compound & case & method & remark & result \\
\hline
film of NbGa3(001) on Zn2SnO4(001) [spinel (100)] & - & r2SCAN+rVV10 with HSE06 band edges & this method failed a lab check: a barrier's change between two metals on one substrate & electron barrier 0.29 eV; hole barrier 2.52 eV \\
Mg on BeTe(001) & - & r2SCAN with HSE06 band edges & this method failed a lab check: a barrier's change between two contacts on one III–V crystal; this method failed a lab check: a barrier's change between two nitrides or other such compounds on Si or Ge & electron barrier 1.91 eV; hole barrier 0.50 eV \\
Pd(111) on a MgF2(110) (rutile structure) substrate & - & r2SCAN+rVV10 with HSE06 band edges & - & electron barrier 3.56 eV \\
ZrAl3 on an InGaAs2(001) substrate & - & r2SCAN with HSE06 band edges & this method failed its lab check & electron barrier -0.18 eV; hole barrier 0.70 eV \\
WRh3 on a Si(111) substrate & - & r2SCAN with HSE06 band edges & this method failed its lab check & electron barrier 0.63 eV; hole barrier 0.49 eV \\
amorphous HfO1.71N0.19/4H-SiC heterojunction & - & r2SCAN with hybrid band edges & a learned potential made the glass; this method failed a lab check: barrier for electrons & electron barrier 0.668 eV \\
LaRh2 on a 6H-SiC(000-1) substrate & - & r2SCAN with HSE06 band edges & this method failed its lab check & electron barrier 1.00 eV; hole barrier 1.91 eV \\
Er3Si5(0001)/Si(111) contact with P dopant atoms on interfacial Si sites & 1.3×10¹⁴ atoms/cm² & DFT (r2SCAN) & a lone dopant may differ; an idealized interface; this method failed its lab check & electron barrier 0.11 eV; hole barrier 0.67 eV \\
Au(110)/ML GaSe junction & - & r2SCAN+rVV10 with HSE06 band edges & this method failed a lab check: a barrier's change between two contacts, against spectra & electron barrier 0.809 eV; hole barrier 2.179 eV \\
YC2 on a SiGe(110) substrate & - & r2SCAN with HSE06 band edges & this method failed its lab check & electron barrier 0.70 eV; hole barrier 0.33 eV \\
amorphous TiO1.45N0.36/GaAs heterojunction & - & r2SCAN with hybrid band edges & a learned potential made the glass; this method failed its lab check & electron barrier 0.37 eV; hole barrier 1.835 eV \\
Pd(001) on a CaCO3(10−14) (calcite structure) substrate & - & r2SCAN+rVV10 with HSE06 band edges & - & electron barrier 4.15 eV \\
RhSi on a Si(100) substrate, with segregated Al & - & r2SCAN with HSE06 band edges & this method failed its lab check & electron barrier 0.66 eV; hole barrier 0.45 eV \\
monolayer SnS2 on ZrN(100) & - & r2SCAN+rVV10 with HSE06 band edges & the sheet didn't stay whole; this method failed a lab check: a barrier's change between two contacts, against spectra & electron barrier 0.151 eV; hole barrier 2.312 eV \\
Er3Si5(11-21)/Si(001) contact with Sb dopant atoms on interfacial Si sites & 1.69×10¹⁴ atoms/cm² & hybrid DFT (HSE06) & a nearly equal site gives another shift; a lone dopant may differ; an idealized interface; the same calculation in r2SCAN failed its lab check & electron barrier 0.33 eV; hole barrier 0.82 eV \\
film of CoAl(110) on AlP(110) & - & r2SCAN+rVV10 with HSE06 band edges & this method failed a lab check: a barrier's change between two metals on one substrate & electron barrier 0.26 eV; hole barrier 2.00 eV \\